Calculated properties

* isolated slab with 6 metal-atom layers built from bulk ferroelectric Pca21 ZrO2 in the (100) orientation, bulk polarization along c, pristine surfaces: r²SCAN+rVV10 (remark: this method missed its lab check) cation interlayer relaxation Δd_1,2 vs. bulk (counted from the surface inward, top and bottom averaged) 1.3 %, cation interlayer relaxation Δd_2,3 vs. bulk (counted from the surface inward, top and bottom averaged) 0.9 %, cation interlayer relaxation Δd_3,4 vs. bulk (counted from the surface inward, top and bottom averaged) 0.6 %